Task: estimate the HSE06 ΔSCF on r2SCAN+rVV10 geometries result for a V atom (in C3H8O3V; bonded to 3 O, and to O of the surface) of the adsorbed product of the step O-VO(OiPr)2* + H2O → O-VO(OH)(OiPr)* + iPrOH (earlier: VO(OiPr)3 binds at O-H and loses OiPr as iPrOH) on α-cristobalite SiO2(101) with 4.9 single silanols per nm² (coverage 0.61 per nm²) (remark: not checked against measurements; the product may have lower forms; less sure, as electrons probably drifted into a level that the hole pulls down; less sure for a transition metal in a compound).
Answer: core-level V 2p3/2 binding-energy shift (relative to V bonded to 4 O in gaseous VO(OiPr)3) 0.88 eV

Q: What does r²SCAN give for a Ga atom (bonded to 5 O; to 4 O without the defect; 2.62 Å from the defect) at interstitial H (charge -1; as a hydroxyl; nearest metals Ga at 2.6 Å, Ga at 2.6 Å, Ga at 2.7 Å, Ga at 2.8 Å and Ga at 3.0 Å) in amorphous InGaO_x (In/Ga = 1/5) (remark: such values missed their lab check; a learned potential made the glass; metals trap two of the electrons, and in HSE06 such forms are almost never as stable as charge +1; includes a lasting rearrangement of the glass)?
A: The ⁷¹Ga quadrupolar coupling constant C_Q is 15.5 MHz and the electric field gradient asymmetry parameter is 0.81.

Q: What does optB86b-vdW on r2SCAN geometries give for dissolved Zn in MoC [P-6m2] (rich limits set by the pure elements or spontaneous vacancies, ignoring other compounds) (remark: the same calculation in r2SCAN missed its lab check; this route is in doubt)?
A: The equilibrium activation energy Q for diffusion via Mo vacancies in the Mo-rich limit, measured from its lowest-energy site is 8.41 eV and the equilibrium activation energy Q for diffusion via Mo vacancies in the C-rich limit, measured from its lowest-energy site is 7.96 eV.

Q: What does r²SCAN give for a Zn atom (with a share of the trapped electrons; neighbours O at 1.91, 2.03, 2.18 and 2.34 Å; nearest metal Zn at 2.44 Å; 2.59 Å from the defect) at interstitial H (charge -1; as a hydroxyl; nearest metals Zn at 2.6 Å, In at 2.6 Å, In at 2.9 Å, In at 2.9 Å and In at 3.0 Å) in amorphous In-Ga-Zn oxide (In:Ga:Zn = 2:1:2) (remark: such values missed their lab check; a learned potential made the glass; it may ionize in a larger cell; metals trap two of the electrons, and in HSE06 such forms are almost never as stable as charge +1; the sign means little, as η is near 1)?
A: The ⁶⁷Zn NMR quadrupolar coupling parameter C_Q is 21.1 MHz and the electric field gradient asymmetry parameter is 0.87.

Task: estimate the RPBE//r2SCAN+rVV10 result for the etch step (*Si)SiCl3 → *SiCl + SiCl2(g) (SiCl2 leaving; once the site has reacted with 2 Cl2) on Si$_{0.5}$Ge$_{0.5}$(100)-2×1 with one Cl saturating the dangling bond of each dimer atom (at the Si that starts bonded to Cl at 2.05, Cl at 2.05, Cl at 2.06 and Si at 2.46 Å, whose 2.06 Å bond breaks, whose 2.46 Å bond breaks, 1.22 nm² cell) (remark: r2SCAN+rVV10 missed its lab check on desorption; includes the strain of a crowded layer; may include the relief of strain in an etched pit; one random arrangement of the alloy).
Answer: net energy change of the reaction ending in isolated products -0.51 eV and desorption energy E$_{des}$ of the volatile product -0.61 eV

Q: What does ωB97M-V without VV10//ωB97X-D3(BJ) give for gaseous Sc(NHMe)3 (name: tris(methylamido)scandium)?
A: The total dipole moment is 0.42 D.

Task: estimate the r2SCAN on r2SCAN+rVV10 geometries result for intact adsorbed AlCl3 on a-Si$_2$N$_2$O with 1.7 NH$_2$/nm², 3.4 OH/nm² and 3.4 NH/nm² (coverage 0.85 per nm²) (remark: one small patch, and a learned potential made the glass; the surface is metastable, as it has a lower form; a bond of the surface opens).
Answer: adsorbate-induced vacuum level shift relative to the adsorbate-free surface 1.68 eV

Task: estimate the r2SCAN+rVV10 result for a loss peak (mostly the scissor of NH2 bonded to two Hf) in the infrared difference spectrum (after less before, reacting groups only, field normal to the surface, 20 cm-1 line width) of the step N-H* + HfCl4 → N-HfCl3* + HCl on aminated m-HfO$_2$(001) carrying 3.8 μ2-NH$_2$ and 3.8 μ2-OH per nm² (1.1 nm² cell) (remark: such values missed their lab check in r2SCAN+rVV10; the product may have lower forms).
Answer: band position (harmonic approximation) 1559 cm⁻¹